Q: What does r2SCAN+rVV10 give for Zr₂Ti₂TeSe₄S₃ (space group Pm, no. 6) (remark: doubtful: it includes the strain energy of another functional's geometry)?
A: The ZrTiSe₂S₂–ZrTiTe₂Se₂ mixing energy (P2/m endmembers as reference) is 2.905 meV atom⁻¹.